DFT results

Q: What does HSE06 give for monoclinic MnF₃ [C2/c, monoclinic]?
A: The high-frequency dielectric constant ε∞ is 2.74, the index of refraction is 1.65, the linear birefringence is 0.072, the optical reflectivity at photon energies below Eg is 0.061 and the high-frequency polarizability α∞ is 4.43 Å³ per formula unit.